With r2SCAN+rVV10, we obtain for NF3 adsorbed on α-cristobalite SiO2(101) with 4.9 single silanols per nm² (coverage 0.61 per nm², intact) a shortest non-bonded adsorbate N to surface Si distance of 3.38 angstrom and a largest Δr(F–N) upon adsorption of 0.010 angstrom.